Calculated properties

La$_2$RhAu$_3$Zn$_4$ [P$\bar{4}$m2, tetragonal], neutral rhodium-on-gold antisite defect (Rh$_\text{Au}$) (4-fold site), calculated in a cell of 30 atoms / HSE06 / N(E) within ~0.4 eV of E$_F$ 0.455 states/eV per atom
CoSnF$_6$ (10$\bar{1}$0) [R$\bar{3}$, rhombohedral], 7.6 Å thick film / r2SCAN / largest atomic spin magnetic moment 2.690 μ_B
In2Ga3As3Sb2 [Cm], neutral Ga-on-In antisite, 30-atom cell, from the pure elements / PET-OMAD-S (machine-learned potential) / ΔE$_f$ -0.18 eV
Ga4Al4P7As [Cm], C substituting for P (site 6 of 7), 1 in 21 / HSE06 / theoretical largest spacing between adjacent energy levels near the Fermi level 2.070 eV / theoretical ε(lowest unoccupied) − ε(highest occupied) 0.000 eV